| Compound | Space group | Case | Theory | Remark | Result |
|---|---|---|---|---|---|
| Ti-doped t-Hf0.5Zr0.5O2 (P42/nmc, 18.8% Ti on cation sites) | - | stress-free, one quasi-random Hf13Zr13Ti6O64 cell | DFT (PBEsol) | the same calculation in r2SCAN+rVV10 missed its lab check; the tetragonal cell is distorted, and is tetragonal only on average; the cell is held, and may deform if free | average low-frequency dielectric constant at constant strain 45.1; lowest principal static dielectric constant at constant strain 21.5; intermediate principal value of the clamped static dielectric tensor 37.0; maximum principal value of the clamped static dielectric tensor (constant strain) 76.7 |
| gaseous BMe2(StBu) | - | name: (tert-butanethiolato)dimethylborane | binary-encounter-Bethe (BEB) theory on Hartree-Fock orbitals with an ωB97M-V threshold | not checked against measurements | Maxwell-averaged electron ionisation rate coefficient ⟨σv⟩ at T_e = 2 eV 4.7e-16 m³/s; Maxwell-averaged electron ionisation rate coefficient ⟨σv⟩ at T_e = 3 eV 3.9e-15 m³/s; Maxwell-averaged electron ionisation rate coefficient ⟨σv⟩ at T_e = 5 eV 2.7e-14 m³/s; Maxwell-averaged electron ionisation rate coefficient ⟨σv⟩ at T_e = 10 eV 1.5e-13 m³/s |
| wurtzite CdSe | #186 | Cl(Se) | r2SCAN+rVV10 with HSE06 band edges | this method missed its lab check | most positive stable charge 1 e; q_min (lowest stable charge state) 0.00 e |
| SiHMe3 adsorbed on bare Ge(100), with buckled dimers (p(2×2)) | - | coverage 0.78 per nm², intact | r2SCAN+rVV10 | - | net Bader charge of the adsorbate 0.08 e; adsorption-induced vacuum level shift -0.76 eV |
| Ir | #225 | freestanding 0.96-nm-thick (100)-oriented thin film, 5 atomic layers, 300 K, current along [011] | RPBE on rescaled r2SCAN geometries | not checked against measurements | ballistic conductance per unit width at E − E_F = -0.2 eV 21.3 G₀/nm; ballistic conductance per unit width at E − E_F = -0.1 eV 21.0 G₀/nm; ballistic conductance per unit width at E − E_F = +0.1 eV 21.0 G₀/nm; ballistic conductance per unit width at E − E_F = +0.2 eV 22.0 G₀/nm |
| neighbouring pair of Se vacancies in one Se sublayer of free-standing monolayer 1T-PtSe2 | - | - | rev-vdW-DF2 | an unsure charge correction; such values missed their lab check | double donor level (2+/+) above E_v -0.62 eV; double donor level (2+/+) below E_c 1.93 eV; ε(+2/+1) vs. vacuum -6.49 eV |
| SiN:H (amorphous, H content 20 at.%, model Si44N62H26) | - | one He atom, at one cell's bottleneck, in a ring of 8 Si and 8 N atoms, centred 1.79 Å from the nearest atom of the undisturbed glass, closest contact He to H 1.99 Å | transition-state theory on r2SCAN+rVV10 | not checked against measurements; the glass is a bond-switching model; uncertain by an order of magnitude or more; a real film may be far more permeable | common logarithm of that cell's permeation coefficient in mol/(m s Pa) for a dilute gas at 25 °C -25.7; common logarithm of that cell's permeation coefficient in mol/(m s Pa) for a dilute gas at 200 °C -21.1; common logarithm of that cell's permeation coefficient in mol/(m s Pa) for a dilute gas at 400 °C -18.8 |
| a regular In-O bond near the interface of amorphous Al2O3 on amorphous In3GaZn2O8 | - | 3.3 Å into the amorphous In3GaZn2O8 from interface 2, total charge 0, reaction: among the atoms of In-O + HF, a step that breaks Zn-O and O-H and forms Zn-O, Zn-O and O-H | HSE06 hybrid DFT | one path at one site in one model; a more direct path may be much lower; not checked against measurements | apparent activation energy relative to the separated neutral site and gas-phase HF 0.43 eV |
| T-phase (P42/nmc) HfO2 (101) film with 6 layers of metal ions and vacuum on both sides | - | indexed on a 3.6 × 3.6 × 5.2 Å cell, 1×2 cell, bare, doped with 2 La for Hf and 1 O vacancy per 89 Å² cell, dopants in the second cation layer | LDA on r2SCAN+rVV10 geometries | not checked against measurements; the doped film is only metastable | La doping energy ΔE with uptake of La2O3 (hexagonal) and release of HfO2 (monoclinic) -0.504 eV per La; change in vacuum-level offset upon doping (face nearer the dopants minus far face) -0.10 eV |
| amorphous HfO2 with 6.7 OH/nm² | - | reaction O-H* + AsH3 → O-AsH2* + H2, 1.19 nm² cell, gas at 10 Pa | transition-state theory on r2SCAN+rVV10 | this method missed its lab check on sticking probabilities; a lower path may exist; one patch of a glass that a learned potential made; with estimated vibrations | log10 of the net rate per site in s⁻¹ at 150 °C, ignoring competing reactions -20.9; log10 of the net rate per site in s⁻¹ at 250 °C, ignoring competing reactions -16.7; log10 of the net rate per site in s⁻¹ at 350 °C, ignoring competing reactions -13.8; log10 of the net rate per site in s⁻¹ at 450 °C, ignoring competing reactions -11.7 |
| 4H-SiC | P63mc | Ti on Si's site next to a vacancy of C, on the hexagonal site of C and the quasi-cubic site of Si, net spin 0 μB at charge 0 and 1 μB at charge -1 | r2SCAN meta-GGA | the spin is unsure; a lower electronic state was found; such barriers missed their lab check, and real ones can be far lower | E_b (Marcus), electron capture, q = 0 0.22 eV; hole capture barrier from Marcus theory (initial charge state -1) 0.71 eV |
| H-terminated Si(111) (one H per surface Si atom) | - | etch step (*Si)Ge(OH)3 + HF(g) → *SiH + GeF(OH)3(g) (HF breaking the last Ge-Si back bond), 1.15 nm² cell | HSE06-D3(BJ)//r2SCAN+rVV10 | r2SCAN+rVV10 missed its lab check on barriers | barrier height ΔE‡ above the adsorbed pre-reaction complex 2.18 eV; E_TS (relative to separated reactants) 1.62 eV; backward barrier from the surface-bound products 1.76 eV |
| a fault with a vector of about [0 -0.15 0.33], which began as the W-rich antiphase boundary on (0 0 1) with displacement vector 1/3[0 0 1] in C11b WSi2 | - | - | DFT (PBEsol) | not checked against measurements; it slid to another displacement vector as it relaxed | antiphase boundary (APB) energy in equilibrium with elemental Si 2.534 J/m^2 |
| bare TiSi2 (C54) (001) | - | tetrakis(dimethylamido)molybdenum adsorbed, 1.57 nm² cell | r2SCAN+rVV10 | not checked against measurements; the slab has a lower form | molecular E_ads, negative for exothermic adsorption -4.54 eV |
| amorphous In-Ga-Zn oxide (In:Ga:Zn = 1:4:1) | - | H atom (neighbours Ga at 1.60 Å (which has 4 O), Ga at 2.09 Å (4 O); nearest O at 2.40 and 2.50 Å) at an O vacancy holding one H (charge +1; as H on metal; the missing O was bonded to 3 Ga; nearest metals Ga at 1.8 Å, Ga at 2.0 Å, Ga at 2.2 Å, Ga at 3.1 Å and Zn at 3.1 Å) | r2SCAN meta-GGA | such values missed their lab check, which had only other elements; a learned potential made the glass | NQCC C_Q for ²H 0.079 MHz; η (EFG) 0.10 |
| a-InGaZnO (In:Ga:Zn = 4:2:3) | - | O atom (of a hydroxyl; neighbours Zn at 2.01 Å (which has 4 O), Zn at 2.05 Å (5 O), In at 2.25 Å (4 O); H at 0.978 Å; 0.98 Å from the defect) at interstitial H (charge -1; as a hydroxyl; nearest metals Zn at 2.3 Å, Ga at 2.5 Å, Zn at 2.6 Å, In at 2.8 Å and Zn at 2.9 Å) | r2SCAN meta-GGA | not checked against measurements; a learned potential made the glass; it may ionize in a larger cell; metals trap two of the electrons, and in HSE06 such forms are almost never as stable as charge +1; includes a lasting rearrangement of the glass; without the cell's charged background, about 0.2 eV higher per unit of positive charge; with the core hole its sign may differ | O 1s binding energy shift without final-state effects, relative to the O average in the defect-free film 0.53 eV; initial-state chemical shift of the O 1s XPS binding energy from the same atom's defect-free value 0.87 eV |